Y3CuGeSe7 (space group P63)
functional: r2SCAN
elastic tensor component C<sub>11</sub>: 108 GPa
elastic tensor component C<sub>12</sub>: 37.6 GPa
elastic tensor component C<sub>13</sub>: 45.0 GPa
elastic tensor component C<sub>33</sub>: 54.5 GPa
elastic tensor component C<sub>44</sub>: 31.7 GPa

rhombohedral BiNi<sub>2</sub>FeO<sub>6</sub> (space group R3, No. 146)
functional: r2SCAN+U and HSE06
elastic tensor component C<sub>15</sub>: -6.4 GPa

trigonal Y<sub>6</sub>Al<sub>2</sub>SiS<sub>14</sub> (space group P3, No. 143)
functional: r2SCAN
elastic tensor component C<sub>15</sub>: 3.3 GPa

orthorhombic MgAl<sub>4</sub>S<sub>7</sub> (space group Pmn2<sub>1</sub>, No. 31)
functional: r2SCAN
elastic tensor component C<sub>11</sub>: 71.9 GPa
elastic tensor component C<sub>12</sub>: 12.8 GPa
elastic tensor component C<sub>13</sub>: 12.2 GPa
elastic tensor component C<sub>22</sub>: 64.1 GPa
elastic tensor component C<sub>23</sub>: 0.8 GPa
elastic tensor component C<sub>33</sub>: 60.4 GPa